Compound	Space group	Case	Functional	Remark	Result
Ti$_{3}$MoNi$_{2}$	#123	neutral titanium monovacancy (next to 4 Mo, 4 Ni and 6 Ti), 24 atoms per supercell	r2SCAN	-	electronic DOS in a window of about ±0.4 eV centered on the Fermi energy 1.005 states/eV per atom
FeIr3Rh12	P4/mmm	-	HSE06	-	electronic DOS in a window of about ±0.4 eV centered on the Fermi energy 0.797 states/eV per atom; electron spin polarization in an energy window around E$_{F}$ 1.52 %; largest local spin magnetic moment μ$_{spin}$ 3.752 Bohr magnetons
Hf$_{3}$TaPt$_{4}$Si$_{4}$	#6	-	HSE06	-	electronic DOS in a window of about ±0.4 eV centered on the Fermi energy 0.295 states/eV per atom; energy of mixing ΔE$_{mix}$ (reference states: HfPtSi and TaPtSi, both in space group Pnma) 7.887 meV atom⁻¹
SnSi$_{6}$CGe$_{6}$	#1	neutral silicon monovacancy (site 3 of 6), 28 atoms per supercell	AM05	-	electronic DOS in a window of about ±0.4 eV centered on the Fermi energy 0.208 states/eV per atom
Hf2AgPdCu2	I4/mmm	-	r2SCAN	-	electronic DOS in a window of about ±0.4 eV centered on the Fermi energy 0.356 states/eV per atom; Hill-averaged shear modulus G$_{H}$ 56.61 GPa; Young's modulus (Voigt–Reuss–Hill average) 151.1 GPa; highest zone-center phonon frequency of the computed cell 195.4 1/cm; energy of mixing ΔE$_{mix}$ (reference states: HfPdCu and HfAgCu, both in space group P4/mmm) -21.63 meV atom⁻¹; Hill-averaged Poisson ratio 0.335
UNi$_{2}$Si$_{2}$	#69	germanium substitutional on silicon, 1/12 substitution	PBEsol	-	electronic DOS in a window of about ±0.4 eV centered on the Fermi energy 1.531 states/eV per atom; electron spin polarization in an energy window around E$_{F}$ 0.57 %; total spin magnetic moment of the cell 0.221 Bohr magnetons; largest local spin magnetic moment μ$_{spin}$ 1.601 Bohr magnetons
Ti$_{2}$Pt$_{3}$Zn	#12	-	r2SCAN+rVV10	-	electronic DOS in a window of about ±0.4 eV centered on the Fermi energy 0.506 states/eV per atom; electron spin polarization in an energy window around E$_{F}$ 15.89 %; largest local spin magnetic moment μ$_{spin}$ 0.822 Bohr magnetons
Sc6Ru6ZnGa17	Fm-3m	-	OFR2	-	electronic DOS in a window of about ±0.4 eV centered on the Fermi energy 0.371 states/eV per atom
ZrVAg	#129	-	r2SCAN	-	electronic DOS in a window of about ±0.4 eV centered on the Fermi energy 0.865 states/eV per atom
Pt$_{3}$In$_{2}$	#194	-	r2SCAN	-	electronic DOS in a window of about ±0.4 eV centered on the Fermi energy 0.215 states/eV per atom
ScMnS$_{2}$	#123	-	LDA	-	electronic DOS in a window of about ±0.4 eV centered on the Fermi energy 0.600 states/eV per atom; electron spin polarization in an energy window around E$_{F}$ -42.79 %; largest local spin magnetic moment μ$_{spin}$ 3.421 Bohr magnetons; energy of mixing ΔE$_{mix}$ (reference states: ScS and MnS, both in space group Fm$\bar{3}$m) -7.684 meV atom⁻¹
ordered Mg$_{0.5}$Cd$_{1.5}$Cu$_{3}$Si	#156	-	r2SCAN	doubtful	electronic DOS in a window of about ±0.4 eV centered on the Fermi energy 0.206 states/eV per atom
Zr$_{7}$As$_{4}$	#2	phosphorus substitutional on arsenic (site 4 of 4), 1/16 substitution	HSE06	-	electronic DOS in a window of about ±0.4 eV centered on the Fermi energy 0.495 states/eV per atom
Hf$_{2}$CrIn	#123	-	SCAN	-	electronic DOS in a window of about ±0.4 eV centered on the Fermi energy 0.639 states/eV per atom
Mg$_{3}$YPd$_{4}$	#123	zirconium substitutional on yttrium, 1/4 substitution	PBEsol	-	electronic DOS in a window of about ±0.4 eV centered on the Fermi energy 0.410 states/eV per atom
YFe$_{6}$Ga$_{6}$	#71	neutral yttrium-on-iron antisite defect (site 1 of 2), 26 atoms per supercell	HSEsol	-	electronic DOS in a window of about ±0.4 eV centered on the Fermi energy 0.382 states/eV per atom; electron spin polarization in an energy window around E$_{F}$ -24.21 %; total spin magnetic moment of the cell 26.41 Bohr magnetons; largest local spin magnetic moment μ$_{spin}$ 2.960 Bohr magnetons
ZrIr$_{2}$Zn	#225	neutral zinc-on-iridium antisite defect, 32 atoms per supercell	LDA	-	electronic DOS in a window of about ±0.4 eV centered on the Fermi energy 0.278 states/eV per atom
rock-salt InAs	Fm-3m	-	sX-LDA	-	electronic DOS in a window of about ±0.4 eV centered on the Fermi energy 0.504 states/eV per atom
RbPdCuF5	Imma	neutral Pd vacancy, 32-atom cell	PBEsol	-	electronic DOS in a window of about ±0.4 eV centered on the Fermi energy 0.318 states/eV per atom; electron spin polarization in an energy window around E$_{F}$ -39.26 %; total spin magnetic moment of the cell 2.027 Bohr magnetons; largest local spin magnetic moment μ$_{spin}$ 0.707 Bohr magnetons
Ti5Ge3	P-31m	In substituting for Ge, 1 in 18	LDA	-	electronic DOS in a window of about ±0.4 eV centered on the Fermi energy 0.784 states/eV per atom
Zn$_{2}$In$_{2}$GaGe	#1	-	HSE06	-	electronic DOS in a window of about ±0.4 eV centered on the Fermi energy 0.318 states/eV per atom
ScIrRh$_{6}$	#225	neutral iridium-on-rhodium antisite defect, 32 atoms per supercell	PBEsol	-	electronic DOS in a window of about ±0.4 eV centered on the Fermi energy 0.887 states/eV per atom
PtCu$_{3}$	#221	rhodium substitutional on platinum, 1/8 substitution	r2SCAN+SOC	-	electronic DOS in a window of about ±0.4 eV centered on the Fermi energy 0.539 states/eV per atom
Pt4Cu5Ge	P-1	-	HSE06	-	electronic DOS in a window of about ±0.4 eV centered on the Fermi energy 0.232 states/eV per atom
Mn$_{5}$FeGe$_{3}$	#193	cobalt substitutional on manganese (11-fold site), 1/20 substitution	HSE06	-	electronic DOS in a window of about ±0.4 eV centered on the Fermi energy 0.292 states/eV per atom; electron spin polarization in an energy window around E$_{F}$ -42.69 %; total spin magnetic moment of the cell 75.15 Bohr magnetons; largest local spin magnetic moment μ$_{spin}$ 3.626 Bohr magnetons
Cu$_{7}$P	#225	neutral copper monovacancy (next to 10 Cu and 2 P), 32 atoms per supercell	HSE06	-	electronic DOS in a window of about ±0.4 eV centered on the Fermi energy 0.188 states/eV per atom
Au$_{3}$Ag$_{2}$In	#187	-	MS-PBEl	-	electronic DOS in a window of about ±0.4 eV centered on the Fermi energy 0.307 states/eV per atom
Zr$_{6}$IrSn$_{2}$	#189	antimony substitutional on tin, 1/6 substitution	r2SCAN	-	electronic DOS in a window of about ±0.4 eV centered on the Fermi energy 0.906 states/eV per atom
Ti$_{6}$Ga$_{2}$As	#189	-	PBEsol	-	electronic DOS in a window of about ±0.4 eV centered on the Fermi energy 0.896 states/eV per atom
TiCoPdGa	#119	lead substitutional on gallium, 1/8 substitution	HSE06	-	electronic DOS in a window of about ±0.4 eV centered on the Fermi energy 0.429 states/eV per atom
In$_{3}$B$_{3}$P$_{5}$As	#156	aluminum substitutional on indium (site 2 of 3), 1/9 substitution	PBEsol	-	electronic DOS in a window of about ±0.4 eV centered on the Fermi energy 0.138 states/eV per atom
Au$_{4}$InSi	#2	-	HSE06	-	electronic DOS in a window of about ±0.4 eV centered on the Fermi energy 0.257 states/eV per atom